DFT-HSE06 gives TmMn2Ge2 (space group I4/mmm) a magnetic moment of 1.86 Bohr magnetons per atom.
As measured, Ti3CoS6 (phase not stated) has a saturation moment per atom of 0.05 μB (saturation moment, per intercalated metal atom). DFT-HSE06 gives Ti3CoS6 (space group R3) (R3 ordered phase, 45% dissimilar pairs) (remark: doubtful) a magnetic moment of 0.17 Bohr magnetons per atom.
DFT-HSE06 gives Cr3MnSe8 (space group R-3m) a magnetic moment of 0.84 Bohr magnetons per atom.
DFT-r2SCAN gives Fe9Ge (space group C2/m) a magnetic moment of 2.24 Bohr magnetons per atom.
HISS gives LaNd2SnO (space group P4/mmm) ((001) biaxial strain, ε_∥ = +2%, ε_⊥ = 0) (remark: doubtful: the cells may be in different spin or electronic states, so their differences needn't come from the stated change) a magnetic moment of 1.53 Bohr magnetons per atom.
DFT (LDA) gives MoRuIrO6 (space group P3m1) a magnetic moment of 0.19 Bohr magnetons per atom.
DFT (LDA) predicts that Ni4SnSiO8 (space group F-43m) (↑↑ spin arrangement) has a magnetic moment of 0.57 Bohr magnetons per atom.
DFT-r2SCAN predicts that MnIrO4 (space group P2/m) (+1% biaxial strain in the (100) plane) (remark: doubtful) has a magnetic moment of 0.34 Bohr magnetons per atom.